formula & system & functional & remark & result \\
\hline
SnO2 (P42/mnm) heavily doped with Br to 1.7×10²¹ cm⁻³ (3.12% substitution of O) & periodic array of neutral dopants, at the undoped r2SCAN lattice, site symmetry m, no spin-orbit coupling & DFT-r2SCAN & not checked against measurements; another form is close in energy, and other methods may prefer it & shift of the valence band edge on doping (aligned at the host's cores) -0.025 eV; spectral weight kept by the valence band edge 82 %; share of the valence band edge on Br 5.9 %; shift of the conduction band edge on doping (aligned at the host's cores) -0.019 eV; spectral weight kept by the conduction band edge 96 %; share of the conduction band edge on Br 2.0 % \\
amorphous In-Ga-Zn oxide (In:Ga:Zn = 1:1:2) & O atom (bonded to 2 Ga and 1 Zn; 3.75 Å from the defect) at an O vacancy holding one H (charge -1; as H on metal; the missing O was bonded to 2 Ga and 1 Zn; nearest metals Ga at 1.6 Å, Zn at 2.0 Å, In at 3.0 Å, Zn at 3.2 Å and Zn at 3.4 Å) & DFT-r2SCAN & not checked against measurements; a learned potential made the glass; it may ionize in a larger cell; metals trap two of the electrons, and in HSE06 such forms are almost never as stable as charge +1; includes a lasting rearrangement of the glass; without the cell's charged background, about 0.2 eV higher per unit of positive charge; with the core hole its sign may differ & initial-state O 1s binding-energy shift (relative to its element's mean in the defect-free film) -0.24 eV; initial-state O 1s binding-energy shift (relative to the same atom without the defect) -0.02 eV \\